{"compound": "La2Ni3IrGe4", "space_group": "No. 35", "system": "substitutional indium impurity at the germanium site (In_Ge) (next to 2 Ir and 2 Ni), 1/12 substitution", "method": "DFT (PBEsol)", "substitution energy [eV]": 0.97}
{"compound": "MgHg2Zn3Te6", "space_group": "No. 156", "system": "substitutional cadmium impurity at the mercury site (Cd_Hg) (site 2 of 2), 1/8 substitution", "method": "hybrid DFT (HSE06)", "remark": "doubtful: it includes the strain energy of another functional's geometry", "substitution energy [eV]": -0.62}
{"compound": "Ga3AlP4", "space_group": "No. 121", "system": "substitutional indium impurity at the gallium site (In_Ga) (site 2 of 2), 1/15 substitution", "method": "WC", "remark": "doubtful: it includes the strain energy of another functional's geometry", "substitution energy [eV]": 0.41}
{"compound": "Ag3In", "space_group": "C2/m", "system": "Ge substituting for In, 1 in 8", "method": "hybrid DFT (HSE06)", "substitution energy [eV]": 0.87}